First-principles data

When Rb<sub>2</sub>PdF<sub>2</sub>Br<sub>2</sub> [Pmm2] is calculated with r2SCAN, the density is 4.066 g/cm³, the mean distance to the nearest neighbour is 2.398 Å, the lattice constant a is 4.001 Å, the lattice constant b is 6.986 Å, the lattice constant c is 6.943 Å and the mean distance from the Br site to its first shell of neighbours is 2.392 Å.
We ran PBEsol on γ-TiAl [P4/mmm] and found that its volume is 15.8 Å³ per atom.
We ran SCAN on antimony [I4/mmm] and found that its density of states within about 0.2 eV of the Fermi level is 0.643 states/eV per atom and its mean Fermi velocity is 14.52 10⁵ m/s.
We ran LDA on intermetallic Ca<sub>2</sub>CdNi<sub>2</sub> [Immm] and found that its formation energy is -0.20 eV per atom.
When the lead vanadium oxide Pb<sub>2</sub>VO<sub>4</sub> [I4/mmm] is calculated with r2SCAN, the density is 9.288 g/cm³, the mean distance to the nearest neighbour is 2.122 Å, the lattice constant a is 3.799 Å, the lattice constant c is 13.12 Å and the mean distance from the Pb site to its 9 nearest neighbours is 2.698 Å.
We ran SevenNet-0 (machine-learned potential) on intermetallic TiNi<sub>2</sub> [Cmcm] (uniaxial [010] strain of -1%) and found that its energy relative to the unstrained cell is 0.638 meV/atom and its uniaxial stress, positive in tension is -1.665 GPa.
When the cobalt aluminum silicide Co<sub>3</sub>Al<sub>2</sub>Si [P4/mmm] is calculated with LDA+SOC, the density of states within about 0.2 eV of the Fermi level is 0.661 states/eV per atom, the largest spin moment on one atom is 0.370 μB and the largest orbital moment on one atom, in size is 0.011 μB.
We ran r2SCAN on intermetallic Lu<sub>2</sub>PtAl<sub>3</sub> [R-3m] and found that its volume is 18.3 Å³ per atom.
We ran PBEsol on the scandium titanium boride ScTiB<sub>4</sub> [P6/mmm] ((2+2) SL) and found that its calculated band gap is 0.00 eV.
When the potassium cadmium tin telluride K<sub>2</sub>Cd<sub>2</sub>SnTe<sub>4</sub> [C2/m] is calculated with PBE0, the calculated band gap is 2.13 eV.
We ran evGW0@PBEsol on Ba<sub>2</sub>CuAgCd<sub>2</sub>S<sub>5</sub> [Cm] ((001) biaxial strain, ε = +2.25%) and found that its calculated band gap is 1.65 eV.
When CdZnSeTe [P3m1] ((0001) biaxial strain, ε = -3%) is calculated with r2SCAN (remark: without LO-TO splitting), the highest zone-center phonon frequency is 228 cm⁻¹.
We ran PET-MAD-S 1.6 (machine-learned potential) on the sodium lithium niobium oxide NaLiNb<sub>2</sub>O<sub>4</sub> [P-3m1] ((1+1) SL) and found that its bulk modulus is 136 GPa.
We ran rVV10 on LuScSe<sub>2</sub>BrCl [Pmm2] and found that its mean electron effective mass is 1.40 electron masses.
We ran r2SCAN on ZnIn<sub>4</sub>N<sub>4</sub>S [R3m] and found that its volume is 16.3 Å³ per atom.
When the titanium tin telluride TiSnTe<sub>4</sub> [I-4] is calculated with LMBJ, the hole mass (harmonic mean over directions) is 0.487 m_e.
We ran r²SCAN+D3(BJ) on K<sub>2</sub>AgSbO<sub>4</sub> [I-4] (at the lattice parameters of K<sub>2</sub>NaSbO<sub>4</sub>) and found that its calculated smallest direct gap is 1.231 eV.
When BeMg<sub>4</sub>SSe<sub>4</sub> [R3m] is calculated with r2SCAN (remark: without LO-TO splitting), the highest zone-center phonon frequency is 529 cm⁻¹.
When Y2ZnPd3 [R-3m] is calculated with HISS, the calculated band gap is 0.00 eV.
When AgCuTlInS4 [I-4] is calculated with LDA, the formation energy is -0.43 eV per atom.
When the titanium gallium nitride Ti<sub>6</sub>Ga<sub>2</sub>N [P-3m1] is calculated with PET-OMat-S (machine-learned potential), the volume is 14.9 Å³ per atom.
When LiSb<sub>3</sub>O<sub>4</sub>I<sub>2</sub> [Amm2] is calculated with SevenNet-l3i5+D3(BJ) (machine-learned potential), the lowest optical phonon at the zone centre (negative if imaginary) is 48.84 cm⁻¹.
When CGe<sub>2</sub>Si<sub>5</sub> [P3m1] (shear strain of +1.5% between the [11-20] and [1-100] directions) is calculated with r2SCAN, the mean distance to the nearest neighbour is 2.222 Å, the shortest distance from C to its first shell of neighbours is 2.016 Å and the longest distance from C to its first shell of neighbours is 2.247 Å.
We ran PBEsol on Cu3Au-type Ni<sub>3</sub>In (uniaxial [001] strain of -2.4%) and found that its density of states within about 0.2 eV of the Fermi level is 1.043 states/eV per atom, its mean Fermi velocity is 2.297 10⁵ m/s, its spin polarisation near the Fermi level is -44.86 %, its largest spin moment on one atom is 0.259 μB, its energy relative to the unstrained cell is 2.505 meV/atom and its uniaxial stress, positive in tension is -2.465 GPa.
We ran MACE-MPA-0 (machine-learned potential) on HfCu4Zn [F-43m] and found that its bulk modulus is 134 GPa.
We ran PBEsol+SOC on AgNi4Nd [F-43m] (remark: doubtful: the run may have ended in a false, metastable or unconverged electronic or spin state) and found that its net magnetic moment is 0.01 μB per atom.
We ran LDA on lithium peroxide [P4<sub>2</sub>/mnm] and found that its static dielectric constant is 5.8.
We ran PBEsol on GaSb<sub>2</sub>BP<sub>4</sub> [Pm] and found that its elastic Debye temperature is 288.7 K.
When intermetallic TiIr [Cmcm] is calculated with MACE-MPA-0 (machine-learned potential), the formation energy is -0.87 eV per atom.
We ran r2SCAN on LiScSeTe [P3m1] and found that its mean electron effective mass is 1.06 electron masses.
When MoNi [P4/mmm] is calculated with MS-B86bl, the density of states within about 0.2 eV of the Fermi level is 1.104 states/eV per atom, the mean Fermi velocity is 3.847 10⁵ m/s, the Drude plasma energy (mean over directions) is 6.824 eV, the Drude plasma energy (in the basal plane) is 7.320 eV, the Drude plasma energy (along c) is 5.706 eV and the resistivity times mean free path, ρλ (mean over directions) is 5.615 10⁻¹⁶ Ω m².
When the scandium indium aluminum nitride ScInAlN<sub>3</sub> [P3m1] is calculated with PET-MAD-S 1.6 (machine-learned potential), the lowest optical phonon at the zone centre (negative if imaginary) is 144.2 cm⁻¹, the mean lattice thermal conductivity at 300 K is 9.415 W/(m K), the lattice thermal conductivity across the c axis at 300 K is 9.327 W/(m K), the lattice thermal conductivity along the c axis at 300 K is 9.591 W/(m K) and the mean lattice thermal conductivity at 300 K with a single isotope of each element is 9.422 W/(m K).